Computed values

[PET-OMat-S (machine-learned potential)] Nb4CN3 [P3m1], P3m1 order with 12% unlike pairs: ΔH_f = -0.80 eV atom⁻¹